Computed values

formula & space group & system & method & remark & isotropic hyperfine constant a of ⁵⁵Mn [MHz] & A$_{aniso}$(⁵⁵Mn) (A∥ = A$_{iso}$ + 2A_aniso) [MHz] \\
\hline
B4 zinc monoxide & - & point defect $\mathrm{Mn_{Zn}}$, charge +1, spin 2, about Cs symmetry, nucleus: Mn with 4 O at 1.88 to 1.94 Å, part of the defect and with the most spin & PBEsol on HSE06 geometries & transition-metal guests' couplings missed their lab check; the orbital term is left out, and may be large & -105 & 21.6 \\
monoclinic gallia & - & point defect $\mathrm{Mn_{Ga}}$, charge +1, spin 3/2, on the Ga site with 6 O at a mean 2.00 Å, about Cs symmetry, nucleus: Mn with 6 O at 1.87 to 1.97 Å, part of the defect and with the most spin & DD-PBE0 on HSE06 geometries & transition-metal guests' couplings missed their lab check; the orbital term is left out, and may be large & -125 & 3.96 \\
diamond cubic elemental silicon & Fd$\bar{3}$m & point defect $\mathrm{Mn_{i}}$, charge 0, spin 3/2, about C3v symmetry, nucleus: Mn with 10 Si at 2.42 to 2.79 Å, part of the defect and with the most spin & PBEsol on HSE06 geometries & transition-metal guests' couplings missed their lab check; the orbital term is left out, and may be large & -97.0 & 10.7 \\
beta-trisilicon tetranitride & - & point defect $\mathrm{Mn_{Si}}$, charge 0, spin 3/2, about Cs symmetry, nucleus: Mn with 4 N at 1.80 to 1.85 Å, part of the defect and with the most spin & r2SCAN on HSE06 geometries & transition-metal guests' couplings missed their lab check; the orbital term is left out, and may be large & -71.3 & -32.0 \\
wurtzite gallium mononitride & P6$_{3}$mc & point defect $\mathrm{Mn_{Ga}}$, charge 0, spin 2, about C3v symmetry, nucleus: Mn with 4 N at 1.91 to 2.01 Å, part of the defect and with the most spin & r2SCAN on HSE06 geometries & transition-metal guests' couplings missed their lab check; the orbital term is left out, and may be large & -72.9 & -29.3 \\
indium gallium zinc oxide (InGaZnO$_{4}$) & P2/m & point defect $\mathrm{Mn_{Ga}}$, Ga and Zn ordered in rows, charge +1, spin 3/2, about Cs symmetry, nucleus: Mn with 5 O at 1.78 to 2.02 Å, part of the defect and with the most spin & r2SCAN on HSE06 geometries & transition-metal guests' couplings missed their lab check; the orbital term is left out, and may be large & -103 & -9.00 \\
monoclinic hafnium dioxide & - & point defect $\mathrm{Mn_{Hf}}$, charge +1, spin 2, about C1 symmetry, nucleus: Mn with 6 O at 1.84 to 2.07 Å, part of the defect and with the most spin & DD-PBE0 on HSE06 geometries & transition-metal guests' couplings missed their lab check; the ground state is unsure; the orbital term is left out, and may be large & -96.1 & 2.90 \\